Computed values

We ran SevenNet-l3i5 (machine-learned potential) on AlIn2GaTe3Se in Immm, orthorhombic and found that its mean atomic volume is 28 Å³ per atom.
When CoPdGeSi in P21, monoclinic is calculated with DFT (PBEsol), the mean atomic volume is 13 Å³ per atom.
We ran DFT (PBE) on In2AlP2As in P3m1 and found that its mean atomic volume is 25 Å³ per atom.
When Ca6As3BrCl2 in P31m, trigonal is calculated with DFT (PBE), the mean atomic volume is 31 Å³ per atom.